Compound	Method	Remark	Result
h-BN monolayer, free-standing, with a 21.8° tilt grain boundary of 5- and 7-membered rings with like-atom N-N bonds, and one Hf atom	r²SCAN+rVV10	not checked against measurements; a trap on the path costs more to leave; from below, a trap on the path costs more to leave; the highest hop lies on one face, not in the crossing; assumes that the spin changes freely	energy barrier for penetration through the sheet from above, measured from the landing site 0.44 eV; energy barrier for penetration through the sheet from below, measured from the landing site 0.51 eV
single Ga atom on free-standing monolayer 1H-WS2 with one S of the top layer substituted by O	RPBE on r²SCAN+rVV10 geometries	not checked against measurements	energy barrier for penetration through the sheet from above, measured from the landing site 5.86 eV; energy barrier for penetration through the sheet from below, measured from the landing site 5.65 eV
single Hf atom on freestanding monolayer 1H-WSe2 with one W and its six coordinating Se atoms removed	rev-vdW-DF2 on r²SCAN+rVV10 geometries	not checked against measurements; may not be converged; the empty opening is metastable; leaving the opening costs more	out-of-plane migration barrier through the layer from the landing site 0.02 eV
one Nb atom on free-standing monolayer 1H-MoSe2 with a vacancy of one Mo and three of its Se neighbours (cut from the upper face)	rev-vdW-DF2 on r²SCAN+rVV10 geometries	not checked against measurements; leaving the opening costs more	energy barrier for penetration through the sheet from above, measured from the landing site 0.06 eV; energy barrier for penetration through the sheet from below, measured from the landing site 0.29 eV
one Hf atom on free-standing monolayer 1H-NbS2 with two S vacancies, one in each face and as close as they can be	RPBE on rev-vdW-DF2 geometries	not checked against measurements	out-of-plane migration barrier through the layer from the landing site 1.55 eV
individual Cd atom on a free-standing 1H-MoTe2 membrane with a single-atom Mo vacancy	rev-vdW-DF2 on r²SCAN+rVV10 geometries	not checked against measurements; a trap on the path costs more to leave; assumes that the spin changes freely	out-of-plane migration barrier through the layer from the landing site 0.37 eV